DFT results

DFT (r2SCAN) predicts that Cs4(CN)Cl3 (Aem2, no. 39) has a bulk modulus B_0 of 17 GPa.
DFT (r2SCAN) gives Nb3N2 (Immm, no. 71) a mass per unit volume of 8.24 g/cm^3, a formation energy with respect to competing phases of 96 meV per atom, a cohesive energy (E_coh) of 6.85 eV/atom and a DOS at the Fermi level of 0.54 per eV per atom.
DFT (r2SCAN) predicts that ZnRu2O5 (Pmn21, no. 31) has a maximum local magnetic moment of 1.01 μ_B, a μ_0M_s of 0.00 T and a magnitude of the spin polarisation P at the Fermi energy of 0.00 %.
r2SCAN+rVV10 predicts that Si3O4N2H2 (Cc, no. 9) has an E_form of -2.03 eV/atom.
DFT (r2SCAN) gives ScFe (Pm-3m, no. 221) an E_form of 0.11 eV/atom.
r2SCAN+rVV10 predicts that YPSe3 (P-1, no. 2) has an E_form of -1.05 eV/atom.
r2SCAN+rVV10 predicts that Sb2Po2Te (P-3m1) has a calculated electronic band gap of 0.00 eV.
r2SCANh predicts that Sm2MoO6 (C2/c) has a cell volume per atom of 13.4 Å³ per atom.